Formula	Symmetry	Case	Theory	Remark	Result	experiment
Al3 C1 Nb5	P6$_{3}$/mcm	-	r²SCAN	-	D(E) averaged from about 0.4 eV below to about 0.4 eV above E$_{F}$ 0.491 states/eV per atom	-
Zr4CoPt3Ge4	Pm	-	DFT-LDA	-	D(E) averaged from about 0.4 eV below to about 0.4 eV above E$_{F}$ 0.531 states/eV per atom	-
S7 Te1 V1 W3	P3m1	-	DFT-LDA	-	D(E) averaged from about 0.4 eV below to about 0.4 eV above E$_{F}$ 0.214 states/eV per atom; spin polarization near the Fermi level -6.73 %; maximum atom-resolved spin moment 0.422 μB	-
Cr1 Mo2 N4 Ru1	P$\bar{3}$m1	P$\bar{3}$m1 atomic arrangement with 9% mixed pairs	HSE12s	-	D(E) averaged from about 0.4 eV below to about 0.4 eV above E$_{F}$ 0.495 states/eV per atom	-
Nb1 Se6 Te2 W3	P$\bar{6}$m2	ε_[1$\bar{1}$00] = -1.6%, uniaxial	HSE06+D3(BJ)	-	D(E) averaged from about 0.4 eV below to about 0.4 eV above E$_{F}$ 0.190 states/eV per atom	-
Mo3 S8 V1	Pmm2	-	vdW-DF2	-	D(E) averaged from about 0.4 eV below to about 0.4 eV above E$_{F}$ 0.344 states/eV per atom	-
In3 S4	Fd$\bar{3}$m	-	r²SCAN	-	D(E) averaged from about 0.4 eV below to about 0.4 eV above E$_{F}$ 0.329 states/eV per atom	-
Ga1 Pd5	Pmmn	-	revTPSS	-	D(E) averaged from about 0.4 eV below to about 0.4 eV above E$_{F}$ 0.921 states/eV per atom	-
Ge1 Hf1 Pt1	Pnma	at the lattice parameters of WPtGe	HSE	-	D(E) averaged from about 0.4 eV below to about 0.4 eV above E$_{F}$ 0.166 states/eV per atom	-
Ge3Si2C	P3m1	at 8 GPa	GFN1-xTB (tight binding)	-	D(E) averaged from about 0.4 eV below to about 0.4 eV above E$_{F}$ 0.196 states/eV per atom	-
Cu1 P1 Te3	P4$_{2}$/mnm	-	GGA-PBEsol	-	D(E) averaged from about 0.4 eV below to about 0.4 eV above E$_{F}$ 0.494 states/eV per atom	-
Mo1 S2 Ta1 Te2	P3m1	-	r2SCAN+rVV10	-	D(E) averaged from about 0.4 eV below to about 0.4 eV above E$_{F}$ 0.484 states/eV per atom	-
Co8 Nb3 Pt1	P3m1	under an applied pressure of 9 GPa	r²SCAN	-	D(E) averaged from about 0.4 eV below to about 0.4 eV above E$_{F}$ 1.099 states/eV per atom; spin polarization near the Fermi level -27.42 %; maximum atom-resolved spin moment 1.678 μB	-
Al10 Cu2 Mo1 W3	P4/mmm	-	r²SCAN	doubtful: the average over energy may be far from the value at the Fermi level itself, and can even change the other way	D(E) averaged from about 0.4 eV below to about 0.4 eV above E$_{F}$ 0.124 states/eV per atom	-
WPtGe	Pnma	-	OFR2	-	D(E) averaged from about 0.4 eV below to about 0.4 eV above E$_{F}$ 0.619 states/eV per atom	-
D022 VPt3	I4/mmm	spins alternating (110) planes	GGA-PBEsol	-	D(E) averaged from about 0.4 eV below to about 0.4 eV above E$_{F}$ 0.941 states/eV per atom; maximum atom-resolved spin moment 0.672 μB; ΔE with respect to the FM-initialized state -5.86 meV per V atom	VPt3 (phase not stated): ordered moment 1 μB (for V, 1.7 K, atomically ordered)
AgSbTe	Pnma	-	DFT-LDA	-	D(E) averaged from about 0.4 eV below to about 0.4 eV above E$_{F}$ 0.157 states/eV per atom	-
La5 S8 Zn1	I$\bar{4}$	-	BLYP	-	D(E) averaged from about 0.4 eV below to about 0.4 eV above E$_{F}$ 0.244 states/eV per atom	-
MnP-type RuP	-	-	GGA-PBEsol	-	D(E) averaged from about 0.4 eV below to about 0.4 eV above E$_{F}$ 0.460 states/eV per atom	-
Al1 Co1 Sn1	Pnma	at the lattice parameters of CoAlGe	GGA-PBEsol	-	D(E) averaged from about 0.4 eV below to about 0.4 eV above E$_{F}$ 0.500 states/eV per atom	-
Al7 Co1 Mo1 Nb2	Cm	-	GGA-PBEsol	-	D(E) averaged from about 0.4 eV below to about 0.4 eV above E$_{F}$ 0.459 states/eV per atom; Hill-averaged shear modulus G$_{H}$ 75.92 GPa; Young's modulus (Voigt–Reuss–Hill average) 193.9 GPa; Poisson's ratio (Hill) 0.277; polycrystalline P-wave velocity 6.794 km/s; speed of sound (shear waves, polycrystal) 3.771 km/s	-
In5GaTe8	I-4	at 2 GPa	GGA-PBEsol	-	D(E) averaged from about 0.4 eV below to about 0.4 eV above E$_{F}$ 0.265 states/eV per atom	-
Al1 C2 W2 Zr1	P6$_{3}$/mmc	at the lattice parameters of TiW$_{2}$AlC$_{2}$	LAK	-	D(E) averaged from about 0.4 eV below to about 0.4 eV above E$_{F}$ 0.395 states/eV per atom	-
Mn1 Zn1	P4/mmm	uud state	DFT-LDA	-	D(E) averaged from about 0.4 eV below to about 0.4 eV above E$_{F}$ 1.073 states/eV per atom; spin polarization near the Fermi level -14.58 %; maximum atom-resolved spin moment 2.768 μB; relative total energy (ferromagnetic start = 0) 114.2 meV per Mn atom	Mn0.50Zn0.50 (alloy, β1, CsCl type, Pm-3m): ordered moment 3.4 μB (for Mn, canted, total Mn moment, neutron diffraction)
Hf1 Mn1 Pd1	I4mm	-	HISS	-	D(E) averaged from about 0.4 eV below to about 0.4 eV above E$_{F}$ 0.451 states/eV per atom; maximum atom-resolved spin moment 4.339 μB	-
Cu1 Hf1 Pb1	Pnma	-	rSCAN	-	D(E) averaged from about 0.4 eV below to about 0.4 eV above E$_{F}$ 0.498 states/eV per atom	-
Ga1 Pd6 Zr1	Amm2	+1.5% isotropic strain within the (001) plane	HSE	-	D(E) averaged from about 0.4 eV below to about 0.4 eV above E$_{F}$ 0.219 states/eV per atom	-
Ag1 Cu2 La8	C2/m	-	TPSS	-	D(E) averaged from about 0.4 eV below to about 0.4 eV above E$_{F}$ 1.134 states/eV per atom	-
MgMnCu4Al2	P4/mmm	-	GGA-PBEsol	not the ground state	D(E) averaged from about 0.4 eV below to about 0.4 eV above E$_{F}$ 0.341 states/eV per atom; maximum atom-resolved spin moment 3.273 μB	-
Mo3 S2 Te6 Ti1	P3m1	under an applied pressure of 4.5 GPa	rSCAN	-	D(E) averaged from about 0.4 eV below to about 0.4 eV above E$_{F}$ 0.309 states/eV per atom	-
Hf1 Mn2 Ni9	P4/mmm	ε_[100] = +0.75%, uniaxial	HSE	-	D(E) averaged from about 0.4 eV below to about 0.4 eV above E$_{F}$ 0.236 states/eV per atom; spin polarization near the Fermi level -21.05 %; maximum atom-resolved spin moment 3.975 μB	-
PdCo2RhO6	R3	R3 order with 25% unlike pairs	r²SCAN	-	D(E) averaged from about 0.4 eV below to about 0.4 eV above E$_{F}$ 0.263 states/eV per atom; spin polarization near the Fermi level 80.16 %; maximum atom-resolved spin moment 0.455 μB	-